Relaxed structures from a DFT study of these cases:
- a single Co adatom on Si(111), with one CH3 on each top Si atom
- a 2-atom Co cluster on Si(111), with one CH3 on each top Si atom
- a 3-atom Co cluster on Si(111), with one CH3 on each top Si atom
- a 4-atom Co cluster on Si(111), with one CH3 on each top Si atom
- a 5-atom Co cluster on Si(111), with one CH3 on each top Si atom
- a 6-atom Co cluster on Si(111), with one CH3 on each top Si atom

They can include metastable forms and reference structures, such as a clean host or a free molecule. Learned potentials proposed many of the starting structures, and made any amorphous part.

A slab (C9Co4H36Si54), relaxed in r2SCAN+rVV10 with the first 27 atoms held:
103
Lattice="11.531 0 0 -5.7655 9.9861 0 0 0 29.4" pbc="T T F"
H 1.919 1.111 2
H 5.762 1.111 2
H 9.606 1.111 2
H -0.003 4.44 2
H 3.841 4.44 2
H 7.684 4.44 2
H -1.925 7.769 2
H 1.919 7.769 2
H 5.762 7.769 2
Si 1.919 1.111 3.496
Si 5.762 1.111 3.496
Si 9.606 1.111 3.496
Si -0.003 4.44 3.496
Si 3.841 4.44 3.496
Si 7.684 4.44 3.496
Si -1.925 7.769 3.496
Si 1.919 7.769 3.496
Si 5.762 7.769 3.496
Si 3.841 0.002 4.28
Si 7.684 0.002 4.28
Si 11.528 0.002 4.28
Si 1.919 3.33 4.28
Si 5.762 3.33 4.28
Si 9.606 3.33 4.28
Si -0.003 6.659 4.28
Si 3.841 6.659 4.28
Si 7.684 6.659 4.28
Si 3.822 0.014 6.639
Si 7.66 0.006 6.638
Si 5.758 3.334 6.624
Si 1.948 3.38 6.601
Si 9.588 3.35 6.637
Si 7.707 6.621 6.636
Si -0.014 6.673 6.644
Si 3.812 6.664 6.649
Si 5.758 9.949 6.599
Si 0.02 2.218 7.207
Si 3.831 2.245 7.418
Si 7.675 2.223 7.425
Si 5.748 5.557 7.406
Si -3.861 8.842 7.378
Si -0.03 8.891 7.444
Si 3.822 8.895 7.421
Si -1.889 5.543 7.509
Si 1.881 5.57 7.487
Si 0.513 2.036 9.433
Si -3.942 8.795 9.712
Si 7.648 2.232 9.773
Si 3.831 2.377 9.77
Si 5.777 5.554 9.753
Si 3.781 8.812 9.783
Si -0.078 8.927 9.803
Si -1.861 5.537 9.901
Si 1.817 5.561 9.875
Co 2.263 0.91 10.115
Co 11.458 0.06 10.394
Si 5.686 1.174 10.58
Si 7.694 4.451 10.584
Si 3.829 4.587 10.64
Si -2.006 7.808 10.601
Si 1.84 7.81 10.633
Si 9.397 1.018 10.74
Co 1.8 3.336 10.701
Si 5.678 7.707 10.666
Co -0.592 2.488 11.244
Si -0.047 4.629 11.223
Si 1.148 1.394 11.879
C 5.638 1.14 12.477
C 3.83 4.486 12.548
C 7.649 4.518 12.484
C -2.138 8.016 12.493
C 2.027 8.055 12.516
C 9.38 1.57 12.581
C 5.702 7.626 12.569
H -2.806 8.854 12.701
H 2.694 8.9 12.691
H 4.745 0.602 12.801
H -1.418 2.455 12.787
H 7.355 5.514 12.817
H 6.512 0.638 12.895
H 8.428 1.988 12.907
H 5.585 2.147 12.892
H 3.143 3.697 12.883
H 6.946 3.801 12.909
H 4.82 4.252 12.941
H 8.638 4.301 12.891
C -0.028 5.493 12.916
H 0.019 6.575 12.895
H 5.244 6.71 12.944
H 6.728 7.674 12.936
H 3.493 5.422 12.991
H -2.538 7.123 12.974
H 2.454 7.179 13.004
H -1.176 8.237 12.954
H 1.079 8.28 13.001
H 5.159 8.477 12.983
H 9.71 0.799 13.278
H 0.836 5.119 13.471
H -0.925 5.203 13.47
C 1.542 1.062 13.7
H 2.616 1.123 13.889
H 1.196 0.071 14.002
H 1.039 1.808 14.321

A slab (C9Co4H36Si54, net moment 4 μB), relaxed in r2SCAN+rVV10 with the first 27 atoms held:
103
Lattice="11.531 0 0 -5.7655 9.9861 0 0 0 29.4" pbc="T T F"
H 1.919 1.111 2
H 5.762 1.111 2
H 9.606 1.111 2
H -0.003 4.44 2
H 3.841 4.44 2
H 7.684 4.44 2
H -1.925 7.769 2
H 1.919 7.769 2
H 5.762 7.769 2
Si 1.919 1.111 3.496
Si 5.762 1.111 3.496
Si 9.606 1.111 3.496
Si -0.003 4.44 3.496
Si 3.841 4.44 3.496
Si 7.684 4.44 3.496
Si -1.925 7.769 3.496
Si 1.919 7.769 3.496
Si 5.762 7.769 3.496
Si 3.841 0.002 4.28
Si 7.684 0.002 4.28
Si 11.528 0.002 4.28
Si 1.919 3.33 4.28
Si 5.762 3.33 4.28
Si 9.606 3.33 4.28
Si -0.003 6.659 4.28
Si 3.841 6.659 4.28
Si 7.684 6.659 4.28
Si 3.791 0 6.609
Si 7.587 0.045 6.6
Si 11.34 0.038 6.604
Si 1.942 3.3 6.633
Si 5.778 3.295 6.613
Si -1.933 3.39 6.636
Si -0.006 6.645 6.649
Si 3.83 6.621 6.613
Si -3.868 6.775 6.672
Si 3.676 8.865 7.331
Si -0.012 2.249 7.415
Si 3.869 2.193 7.434
Si 7.711 2.239 7.425
Si 1.927 5.512 7.444
Si 5.804 5.488 7.393
Si 0.005 8.848 7.442
Si -3.971 9.08 7.449
Si -1.922 5.555 7.579
Co -2.087 7.913 7.808
Co 5.673 7.769 7.877
Co -5.253 9.82 9.3
Co -3.54 6.507 9.422
Si 4.037 8.789 9.626
Si 0.155 2.105 9.747
Si 5.924 5.458 9.719
Si -3.296 8.773 9.708
Si 7.804 2.132 9.763
Si 3.981 2.165 9.778
Si 2.099 5.475 9.786
Si 0.173 8.759 9.8
Si -1.625 5.268 9.889
Si 6.132 7.745 10.405
Si 9.764 1.011 10.489
Si 2.158 7.696 10.546
Si 2.153 0.934 10.581
Si 5.886 1.013 10.556
Si 7.857 4.327 10.612
Si 4.026 4.387 10.575
Si 0.301 4.24 10.673
Si -1.592 7.465 10.702
C 5.96 7.723 12.306
C 9.771 0.983 12.393
C 2.073 0.988 12.479
C 5.881 1.027 12.462
C 4.013 4.387 12.477
C 7.79 4.351 12.517
C 2.141 7.71 12.451
C 0.251 4.267 12.57
H 5.436 6.828 12.647
C -1.702 7.601 12.597
H 5.415 8.597 12.665
H 9.171 0.164 12.79
H 10.786 0.878 12.78
H 1.573 1.891 12.833
H 9.359 1.919 12.775
H 5.49 1.97 12.849
H 1.525 6.893 12.83
H 6.954 7.729 12.761
H 1.732 8.645 12.838
H 1.527 0.127 12.866
H 5.261 0.219 12.855
H 6.892 0.898 12.854
H 3.079 0.973 12.903
H 7.208 3.511 12.9
H 3.403 3.562 12.851
H 5.022 4.263 12.872
H 8.794 4.283 12.941
H -0.159 5.22 12.911
H 3.607 5.319 12.874
H 7.336 5.275 12.879
H 3.148 7.589 12.853
H -2.191 8.53 12.896
H -0.386 3.468 12.952
H 1.245 4.153 13.004
H -2.274 6.766 13.005
H -0.704 7.585 13.042

A slab (C9Co4H36Si54, net moment 4 μB), relaxed in r2SCAN+rVV10 with the first 27 atoms held:
103
Lattice="11.531 0 0 -5.7655 9.9861 0 0 0 29.4" pbc="T T F"
H 1.919 1.111 2
H 5.762 1.111 2
H 9.606 1.111 2
H -0.003 4.44 2
H 3.841 4.44 2
H 7.684 4.44 2
H -1.925 7.769 2
H 1.919 7.769 2
H 5.762 7.769 2
Si 1.919 1.111 3.496
Si 5.762 1.111 3.496
Si 9.606 1.111 3.496
Si -0.003 4.44 3.496
Si 3.841 4.44 3.496
Si 7.684 4.44 3.496
Si -1.925 7.769 3.496
Si 1.919 7.769 3.496
Si 5.762 7.769 3.496
Si 3.841 0.002 4.28
Si 7.684 0.002 4.28
Si 11.528 0.002 4.28
Si 1.919 3.33 4.28
Si 5.762 3.33 4.28
Si 9.606 3.33 4.28
Si -0.003 6.659 4.28
Si 3.841 6.659 4.28
Si 7.684 6.659 4.28
Si 3.844 0.008 6.637
Si -0.01 0.069 6.639
Si 7.698 0.067 6.645
Si -1.927 3.358 6.617
Si 1.983 3.395 6.603
Si 5.705 3.396 6.603
Si 0.008 6.673 6.634
Si 3.838 6.716 6.639
Si 7.669 6.676 6.633
Si 0.076 2.301 7.325
Si 7.603 2.292 7.34
Si 3.844 2.214 7.42
Si -1.929 5.57 7.413
Si 1.926 5.586 7.433
Si 5.751 5.588 7.434
Si -3.861 8.891 7.432
Si 0.015 8.887 7.435
Si 3.849 8.873 7.563
Co 9.615 1.167 7.812
Co 2.015 9.734 9.316
Co 5.644 9.733 9.31
Si 0.066 2.091 9.635
Si 7.585 2.084 9.649
Co 9.59 3.109 9.621
Si -1.928 5.441 9.748
Si 3.828 2.145 9.764
Si 1.865 5.425 9.777
Si 5.805 5.425 9.778
Si -3.778 8.753 9.779
Si -0.104 8.755 9.782
Si 3.825 8.533 9.887
Si 9.591 0.906 10.439
Si 1.931 0.97 10.557
Si 5.724 0.982 10.573
Si -0.029 4.262 10.586
Si 7.709 4.28 10.585
Si 3.835 4.367 10.556
Si -1.941 7.591 10.627
Si 1.795 7.617 10.626
Si 5.827 7.614 10.639
C 9.604 0.956 12.35
C 1.885 1.03 12.455
C 5.78 1.013 12.473
C -0.014 4.324 12.489
C 7.678 4.33 12.487
C 3.84 4.377 12.461
C -1.935 7.652 12.52
C 1.819 7.667 12.528
C 5.848 7.681 12.539
H 10.623 1.104 12.715
H 8.995 1.782 12.721
H 9.222 0.025 12.776
H 6.804 0.903 12.834
H 1.467 1.973 12.811
H 5.385 1.958 12.849
H 4.848 4.222 12.85
H 7.202 5.243 12.85
H 3.475 5.332 12.845
H 1.286 0.214 12.863
H 5.182 0.205 12.897
H 2.899 0.94 12.853
H -0.547 3.466 12.9
H 7.124 3.48 12.889
H 3.199 3.588 12.86
H 1.006 4.318 12.879
H 8.692 4.286 12.888
H -0.507 5.228 12.853
H -2.537 6.841 12.934
H 1.246 6.836 12.943
H 5.261 6.856 12.949
H -0.92 7.554 12.905
H 2.842 7.587 12.902
H 6.859 7.609 12.941
H -2.345 8.599 12.873
H 1.395 8.599 12.905
H 5.409 8.616 12.891

A slab (C9Co4H36Si54, net moment 3.5 μB), relaxed in r2SCAN+rVV10 with the first 27 atoms held:
103
Lattice="11.531 0 0 -5.7655 9.9861 0 0 0 29.4" pbc="T T F"
H 1.919 1.111 2
H 5.762 1.111 2
H 9.606 1.111 2
H -0.003 4.44 2
H 3.841 4.44 2
H 7.684 4.44 2
H -1.925 7.769 2
H 1.919 7.769 2
H 5.762 7.769 2
Si 1.919 1.111 3.496
Si 5.762 1.111 3.496
Si 9.606 1.111 3.496
Si -0.003 4.44 3.496
Si 3.841 4.44 3.496
Si 7.684 4.44 3.496
Si -1.925 7.769 3.496
Si 1.919 7.769 3.496
Si 5.762 7.769 3.496
Si 3.841 0.002 4.28
Si 7.684 0.002 4.28
Si 11.528 0.002 4.28
Si 1.919 3.33 4.28
Si 5.762 3.33 4.28
Si 9.606 3.33 4.28
Si -0.003 6.659 4.28
Si 3.841 6.659 4.28
Si 7.684 6.659 4.28
Si 11.415 0.185 6.585
Si 5.761 3.155 6.606
Si 1.97 3.348 6.628
Si -1.968 3.42 6.628
Si -0.006 6.642 6.649
Si 3.9 6.61 6.625
Si -2.009 9.907 6.622
Si 1.884 9.94 6.619
Si 7.605 6.706 6.676
Si 5.8 5.348 7.325
Si 3.854 8.874 7.341
Si 3.825 2.115 7.438
Si 7.733 2.165 7.42
Si -0.01 2.37 7.39
Si 1.964 5.552 7.445
Si -0.013 8.841 7.458
Si -4.131 8.965 7.492
Si -1.926 5.571 7.576
Co -2.189 7.889 7.785
Co 5.712 7.422 8.321
Co -5.286 9.779 9.42
Co -3.517 6.547 9.603
Si 4.094 8.742 9.64
Si 0.17 2.131 9.716
Si 5.964 5.444 9.665
Si -3.276 8.802 9.706
Si 4.004 2.138 9.778
Si 7.834 2.104 9.76
Si 2.161 5.471 9.789
Si 0.205 8.727 9.812
Si -1.605 5.255 9.871
Si 9.822 0.994 10.493
Si 6.238 7.745 10.549
Si 2.143 0.969 10.592
Si 5.917 0.983 10.561
Si 7.902 4.316 10.606
Si 4.093 4.364 10.57
Si 2.203 7.691 10.565
Si 0.344 4.264 10.676
Si -1.585 7.485 10.721
C 9.82 0.973 12.396
C 5.904 7.641 12.415
C 2.088 0.983 12.491
C 5.904 1.009 12.468
C 4.044 4.342 12.473
C 7.819 4.295 12.509
C 2.16 7.696 12.47
C 0.284 4.27 12.572
C -1.67 7.595 12.618
H 5.395 6.716 12.687
H 9.216 0.152 12.786
H 10.832 0.866 12.789
H 9.402 1.907 12.779
H 5.515 1.954 12.85
H 3.436 3.507 12.828
H 1.518 6.891 12.831
H 5.31 8.486 12.767
H 1.549 0.11 12.863
H 5.28 0.204 12.86
H 6.913 0.877 12.864
H 3.1 0.964 12.901
H 1.588 1.874 12.873
H 7.253 3.439 12.879
H -0.36 3.47 12.941
H 5.046 4.227 12.887
H 8.825 4.238 12.932
H -0.12 5.22 12.928
H 7.351 5.207 12.884
H 3.618 5.265 12.871
H 3.156 7.546 12.89
H 6.866 7.659 12.935
H -2.196 8.501 12.926
H 1.766 8.637 12.856
H 1.276 4.143 13.006
H -2.211 6.737 13.021
H -0.672 7.618 13.06

A slab (C9Co4H36Si54, net moment 0.2 μB), relaxed in PBEsol with the first 27 atoms held:
103
Lattice="11.531 0 0 -5.7655 9.9861 0 0 0 29.4" pbc="T T F"
H 1.919 1.111 2
H 5.762 1.111 2
H 9.606 1.111 2
H -0.003 4.44 2
H 3.841 4.44 2
H 7.684 4.44 2
H -1.925 7.769 2
H 1.919 7.769 2
H 5.762 7.769 2
Si 1.919 1.111 3.496
Si 5.762 1.111 3.496
Si 9.606 1.111 3.496
Si -0.003 4.44 3.496
Si 3.841 4.44 3.496
Si 7.684 4.44 3.496
Si -1.925 7.769 3.496
Si 1.919 7.769 3.496
Si 5.762 7.769 3.496
Si 3.841 0.002 4.28
Si 7.684 0.002 4.28
Si 11.528 0.002 4.28
Si 1.919 3.33 4.28
Si 5.762 3.33 4.28
Si 9.606 3.33 4.28
Si -0.003 6.659 4.28
Si 3.841 6.659 4.28
Si 7.684 6.659 4.28
Si -0.144 0.253 6.571
Si 5.76 3.117 6.596
Si 1.985 3.382 6.621
Si -1.994 3.454 6.626
Si 3.927 6.616 6.631
Si -1.996 9.915 6.61
Si 1.866 9.914 6.625
Si -0.017 6.657 6.653
Si 7.569 6.689 6.662
Si 5.795 5.305 7.332
Si 3.865 8.884 7.328
Si 3.812 2.111 7.44
Si 7.741 2.146 7.419
Si -0.011 2.435 7.361
Si 1.975 5.583 7.437
Si -4.211 8.969 7.449
Si -0.036 8.835 7.529
Si -1.941 5.61 7.58
Co -2.27 7.931 7.652
Co 5.701 7.423 8.229
Co -5.246 9.73 9.402
Co -3.456 6.549 9.503
Si 6.005 5.406 9.641
Si 4.122 8.704 9.612
Si -3.129 8.793 9.592
Si 0.23 2.079 9.657
Si 4.045 2.121 9.772
Si 7.879 2.091 9.757
Si 2.192 5.464 9.773
Si -1.554 5.216 9.857
Si 0.228 8.713 9.864
Si 9.887 0.952 10.464
Si 6.304 7.702 10.455
Si 2.191 0.888 10.559
Si 5.96 0.976 10.582
Si 0.402 4.2 10.633
Si 7.944 4.319 10.594
Si 4.122 4.357 10.556
Si 2.238 7.671 10.584
Si -1.559 7.4 10.742
C 6.011 7.637 12.33
C 9.892 0.953 12.368
C 2.121 0.924 12.455
C 5.932 1.023 12.487
C 0.328 4.226 12.528
C 4.078 4.342 12.458
C 7.842 4.308 12.496
C 2.249 7.677 12.489
H 5.522 6.696 12.627
C -1.676 7.522 12.635
H 9.478 1.904 12.742
H 5.396 8.484 12.67
H 1.577 0.05 12.846
H 9.272 0.135 12.767
H 10.912 0.839 12.765
H 1.608 1.832 12.81
H 3.441 3.52 12.822
H 6.99 7.687 12.837
H 5.277 0.23 12.881
H 3.14 0.922 12.874
H 6.944 0.859 12.892
H 5.564 1.989 12.866
H -0.351 3.446 12.904
H 7.235 3.463 12.855
H 5.09 4.195 12.868
H 8.847 4.214 12.937
H -0.049 5.205 12.868
H 7.394 5.243 12.867
H 3.68 5.288 12.857
H 1.575 6.893 12.871
H 3.257 7.486 12.887
H -2.182 8.454 12.934
H 1.899 8.644 12.881
H 1.323 4.073 12.974
H -2.239 6.672 13.051
H -0.668 7.528 13.083

A slab (C9Co4H36Si54), relaxed in rev-vdW-DF2 with the first 27 atoms held:
103
Lattice="11.531 0 0 -5.7655 9.9861 0 0 0 29.4" pbc="T T F"
H 1.919 1.111 2
H 5.762 1.111 2
H 9.606 1.111 2
H -0.003 4.44 2
H 3.841 4.44 2
H 7.684 4.44 2
H -1.925 7.769 2
H 1.919 7.769 2
H 5.762 7.769 2
Si 1.919 1.111 3.496
Si 5.762 1.111 3.496
Si 9.606 1.111 3.496
Si -0.003 4.44 3.496
Si 3.841 4.44 3.496
Si 7.684 4.44 3.496
Si -1.925 7.769 3.496
Si 1.919 7.769 3.496
Si 5.762 7.769 3.496
Si 3.841 0.002 4.28
Si 7.684 0.002 4.28
Si 11.528 0.002 4.28
Si 1.919 3.33 4.28
Si 5.762 3.33 4.28
Si 9.606 3.33 4.28
Si -0.003 6.659 4.28
Si 3.841 6.659 4.28
Si 7.684 6.659 4.28
Si -0.147 0.275 6.561
Si 5.755 3.12 6.613
Si 1.987 3.367 6.633
Si -1.995 3.46 6.641
Si 3.94 6.613 6.644
Si -1.969 9.903 6.635
Si 1.88 9.912 6.641
Si 0.036 6.631 6.659
Si 7.569 6.68 6.674
Si 7.739 2.149 7.443
Si -0.015 2.442 7.393
Si 5.806 5.306 7.376
Si 3.88 8.896 7.361
Si 3.812 2.103 7.464
Si 2.008 5.564 7.457
Si -0.022 8.815 7.526
Si -4.304 8.963 7.526
Si -1.907 5.638 7.568
Co -2.369 7.972 7.71
Co 5.648 7.422 8.305
Co -5.316 9.721 9.532
Co -3.517 6.571 9.597
Si 0.19 2.092 9.708
Si 5.971 5.38 9.706
Si 4.066 8.715 9.67
Si -3.186 8.812 9.676
Si 4.009 2.116 9.812
Si 7.847 2.087 9.794
Si 2.168 5.461 9.808
Si -1.596 5.242 9.881
Si 0.193 8.711 9.882
Si 9.847 0.972 10.537
Si 2.154 0.911 10.64
Si 5.927 0.97 10.616
Si 4.082 4.345 10.614
Si 7.925 4.305 10.65
Si 2.19 7.667 10.629
Si 6.241 7.677 10.558
Si 0.356 4.223 10.664
Si -1.587 7.416 10.801
C 5.959 7.618 12.446
C 2.095 0.956 12.548
C 5.912 1 12.532
C 9.845 0.977 12.45
C 4.046 4.322 12.527
C 2.196 7.664 12.543
C 0.285 4.256 12.57
C 7.854 4.295 12.563
C -1.687 7.547 12.705
H 9.231 0.156 12.846
H 10.863 0.864 12.849
H 9.428 1.922 12.829
H 5.49 6.676 12.759
H 5.34 8.457 12.79
H 1.566 0.077 12.941
H 5.264 0.203 12.925
H 6.925 0.838 12.93
H 1.574 1.854 12.908
H 5.544 1.959 12.921
H 7.264 3.445 12.936
H 3.419 3.496 12.892
H 5.058 4.183 12.932
H -0.091 5.232 12.911
H 7.4 5.222 12.94
H 3.643 5.262 12.931
H 1.536 6.87 12.921
H 3.204 7.487 12.942
H 6.941 7.686 12.94
H 1.834 8.623 12.941
H 3.114 0.965 12.962
H -0.391 3.478 12.95
H 1.278 4.103 13.014
H 8.865 4.217 12.989
H -2.218 8.464 13.001
H -2.225 6.688 13.13
H -0.681 7.583 13.149

A slab (C9Co5H36Si54, net moment 3.5 μB), relaxed in r2SCAN+rVV10 with the first 27 atoms held:
104
Lattice="11.531 0 0 -5.7655 9.9861 0 0 0 29.4" pbc="T T F"
H 1.919 1.111 2
H 5.762 1.111 2
H 9.606 1.111 2
H -0.003 4.44 2
H 3.841 4.44 2
H 7.684 4.44 2
H -1.925 7.769 2
H 1.919 7.769 2
H 5.762 7.769 2
Si 1.919 1.111 3.496
Si 5.762 1.111 3.496
Si 9.606 1.111 3.496
Si -0.003 4.44 3.496
Si 3.841 4.44 3.496
Si 7.684 4.44 3.496
Si -1.925 7.769 3.496
Si 1.919 7.769 3.496
Si 5.762 7.769 3.496
Si 3.841 0.002 4.28
Si 7.684 0.002 4.28
Si 11.528 0.002 4.28
Si 1.919 3.33 4.28
Si 5.762 3.33 4.28
Si 9.606 3.33 4.28
Si -0.003 6.659 4.28
Si 3.841 6.659 4.28
Si 7.684 6.659 4.28
Si 11.356 0.18 6.563
Si 5.782 3.161 6.611
Si -1.966 3.427 6.638
Si 1.963 3.362 6.623
Si 3.909 6.608 6.626
Si -2.034 9.918 6.633
Si 1.841 9.928 6.631
Si -0.005 6.666 6.667
Si 7.62 6.687 6.655
Si 5.809 5.354 7.343
Si 3.811 8.854 7.348
Si 3.833 2.134 7.417
Si 7.747 2.151 7.43
Si -0.005 2.36 7.383
Si -4.194 8.966 7.424
Si 1.972 5.561 7.455
Si -1.887 5.582 7.591
Si -0.032 8.852 7.575
Co -2.226 7.9 7.737
Co 5.819 7.375 8.426
Co -5.245 9.732 9.506
Co -1.416 9.725 9.536
Si -3.322 8.666 9.594
Si 4.178 8.679 9.638
Si 0.278 2.071 9.696
Si 4.12 2.075 9.737
Si 6.071 5.369 9.694
Co -3.437 6.484 9.698
Si 7.936 2.063 9.77
Si 2.25 5.37 9.796
Si -1.506 5.275 9.88
Si 0.476 8.617 9.893
Si 2.291 0.865 10.549
Si 9.927 0.927 10.497
Si 4.198 4.275 10.585
Si 8.013 4.264 10.639
Si 6.309 7.666 10.637
Si 6.086 0.9 10.65
Si 0.411 4.195 10.685
Si -1.495 7.55 10.723
Si 2.392 7.552 10.654
C 2.233 0.9 12.447
C 9.911 0.927 12.4
C 7.919 4.236 12.541
C 4.128 4.253 12.484
C 5.97 7.588 12.497
C 6.036 0.999 12.55
C 0.364 4.205 12.581
C -1.608 7.614 12.621
C 2.304 7.597 12.551
H 1.745 0.005 12.838
H 9.306 0.109 12.793
H 10.922 0.823 12.798
H 1.665 1.765 12.798
H 9.49 1.863 12.774
H 3.526 3.415 12.839
H 5.476 6.658 12.779
H 5.368 8.431 12.839
H 3.237 0.959 12.869
H 5.56 1.915 12.903
H 7.348 3.383 12.91
H 5.13 4.155 12.906
H -0.016 5.167 12.934
H 3.688 5.174 12.868
H 7.455 5.151 12.913
H 1.626 6.819 12.908
H -2.221 8.457 12.944
H 1.924 8.56 12.896
H 5.478 0.152 12.954
H 7.048 0.968 12.962
H -0.295 3.422 12.958
H 1.356 4.058 13.009
H 8.923 4.178 12.97
H -2.063 6.699 13.007
H 3.281 7.433 13.006
H 6.935 7.622 13.011
H -0.621 7.727 13.075

A slab (C9Co5H36Si54, net moment 2.5 μB), relaxed in r2SCAN+rVV10 with the first 27 atoms held:
104
Lattice="11.531 0 0 -5.7655 9.9861 0 0 0 29.4" pbc="T T F"
H 1.919 1.111 2
H 5.762 1.111 2
H 9.606 1.111 2
H -0.003 4.44 2
H 3.841 4.44 2
H 7.684 4.44 2
H -1.925 7.769 2
H 1.919 7.769 2
H 5.762 7.769 2
Si 1.919 1.111 3.496
Si 5.762 1.111 3.496
Si 9.606 1.111 3.496
Si -0.003 4.44 3.496
Si 3.841 4.44 3.496
Si 7.684 4.44 3.496
Si -1.925 7.769 3.496
Si 1.919 7.769 3.496
Si 5.762 7.769 3.496
Si 3.841 0.002 4.28
Si 7.684 0.002 4.28
Si 11.528 0.002 4.28
Si 1.919 3.33 4.28
Si 5.762 3.33 4.28
Si 9.606 3.33 4.28
Si -0.003 6.659 4.28
Si 3.841 6.659 4.28
Si 7.684 6.659 4.28
Si 7.616 0.033 6.63
Si 3.844 0.097 6.635
Si -1.835 3.322 6.63
Si 5.935 3.441 6.601
Si 3.782 6.561 6.635
Si -3.788 6.685 6.621
Si 0.02 6.66 6.649
Si 5.599 9.787 6.571
Si 1.909 3.229 6.663
Si 4.019 2.387 7.303
Si -3.9 8.926 7.333
Si 7.774 2.249 7.45
Si 5.797 5.639 7.436
Si 3.676 8.78 7.393
Si 0.041 1.908 7.454
Si -1.893 5.573 7.463
Si -0.049 8.905 7.457
Si 1.892 5.526 7.585
Co 0.036 4.115 7.801
Co 2.232 1.272 8.132
Co 0.067 0.454 9.45
Si 3.925 2.484 9.63
Co 1.937 3.628 9.601
Si -3.808 9.087 9.637
Si -0.086 2.669 9.684
Si 3.888 9.098 9.71
Co 3.86 0.245 9.835
Si 7.695 2.371 9.793
Si 5.803 5.736 9.783
Si -1.868 5.781 9.821
Si 0.042 9.037 9.805
Si 2.009 5.946 9.883
Si 5.809 8.022 10.545
Si 1.914 1.421 10.561
Si 9.693 1.363 10.593
Si 7.737 4.617 10.566
Si 3.85 4.671 10.649
Si 5.742 1.332 10.675
Si 0.117 4.812 10.718
Si -1.906 8.016 10.677
Si 2.003 8.133 10.705
C 5.795 8.019 12.446
C 9.662 1.304 12.493
C 1.884 1.387 12.463
C 3.917 4.626 12.546
C 7.72 4.609 12.471
C 5.835 1.345 12.574
C 0.048 4.706 12.616
C -1.93 7.924 12.576
C 1.983 8.083 12.598
H 2.23 0.418 12.829
H 6.385 7.182 12.827
H 4.78 7.917 12.833
H 6.218 8.943 12.841
H 10.216 0.445 12.873
H 6.368 0.463 12.935
H 8.638 1.25 12.866
H 0.881 1.569 12.851
H 2.553 2.155 12.858
H 10.121 2.207 12.904
H 4.466 3.754 12.906
H 8.365 3.822 12.866
H 6.712 4.445 12.856
H 4.413 5.518 12.934
H 8.077 5.564 12.861
H -1.411 7.039 12.948
H -2.956 7.895 12.948
H 4.828 1.315 12.994
H 6.35 2.228 12.956
H 0.622 3.849 12.971
H -0.98 4.607 12.971
H 2.908 4.584 12.961
H 2.584 7.245 12.957
H 0.962 7.948 12.959
H -1.451 8.812 12.995
H 2.384 9.001 13.028
H 0.476 5.606 13.063

A slab (C9Co5H36Si54, net moment 2.5 μB), relaxed in r2SCAN+rVV10 with the first 27 atoms held:
104
Lattice="11.531 0 0 -5.7655 9.9861 0 0 0 29.4" pbc="T T F"
H 1.919 1.111 2
H 5.762 1.111 2
H 9.606 1.111 2
H -0.003 4.44 2
H 3.841 4.44 2
H 7.684 4.44 2
H -1.925 7.769 2
H 1.919 7.769 2
H 5.762 7.769 2
Si 1.919 1.111 3.496
Si 5.762 1.111 3.496
Si 9.606 1.111 3.496
Si -0.003 4.44 3.496
Si 3.841 4.44 3.496
Si 7.684 4.44 3.496
Si -1.925 7.769 3.496
Si 1.919 7.769 3.496
Si 5.762 7.769 3.496
Si 3.841 0.002 4.28
Si 7.684 0.002 4.28
Si 11.528 0.002 4.28
Si 1.919 3.33 4.28
Si 5.762 3.33 4.28
Si 9.606 3.33 4.28
Si -0.003 6.659 4.28
Si 3.841 6.659 4.28
Si 7.684 6.659 4.28
Si 7.594 0.112 6.636
Si 9.655 3.233 6.604
Si 5.706 3.345 6.627
Si 1.917 3.351 6.644
Si 7.741 6.521 6.563
Si 0.047 6.676 6.609
Si 3.838 6.717 6.608
Si 3.745 0.013 6.693
Si 5.776 9.941 6.709
Si -1.841 5.457 7.254
Si 7.66 2.33 7.446
Si 1.951 5.585 7.419
Si 5.758 5.582 7.359
Si -0.019 8.89 7.444
Si 3.719 8.95 7.356
Si 0.04 2.202 7.498
Si 3.805 2.25 7.473
Si -3.84 8.637 7.494
Co 5.636 8.162 8.46
Co -1.914 8.551 8.76
Si -1.957 5.91 9.517
Co 0.094 0.443 9.669
Si 5.775 6.008 9.662
Si 3.843 9.207 9.7
Si 3.834 2.566 9.825
Si 7.718 2.617 9.782
Si -0.035 2.712 9.819
Si 1.956 5.864 9.759
Si 0.042 9.318 9.805
Co -0.07 7.084 9.907
Co -3.794 7.19 9.929
Si -3.673 9.431 9.852
Si 5.795 1.528 10.639
Si 9.627 1.478 10.606
Si 3.91 4.838 10.576
Si 7.725 4.91 10.592
Si 1.977 8.094 10.639
Si -0.065 4.925 10.666
Si 1.883 1.607 10.769
Si 5.923 8.345 10.754
Si -1.897 7.923 10.947
C 9.558 1.424 12.507
C 5.788 1.494 12.539
C 3.897 4.801 12.474
C 7.732 4.765 12.488
C 1.979 8.077 12.54
C -0.078 4.733 12.554
C 5.606 8.154 12.611
C 1.9 1.601 12.671
H 7.239 3.854 12.833
H 3.284 3.974 12.836
H 5.182 7.178 12.847
C -1.893 8.297 12.8
H 8.976 0.569 12.856
H 5.095 0.737 12.908
H 6.78 1.274 12.938
H 10.562 1.338 12.924
H 9.095 2.328 12.906
H 5.47 2.46 12.936
H -0.581 3.821 12.878
H 0.948 4.712 12.928
H 4.906 4.674 12.872
H 8.756 4.754 12.866
H 7.224 5.627 12.924
H 3.487 5.727 12.878
H 1.386 7.231 12.896
H 1.505 8.987 12.916
H 1.358 0.727 13.04
H -0.577 5.592 13.009
H 2.978 8.012 12.968
H 4.954 8.931 13.008
H -2.492 9.182 13.023
H 2.921 1.558 13.054
H 1.419 2.488 13.085
H 6.577 8.22 13.11
H -0.887 8.428 13.202
H -2.364 7.449 13.306
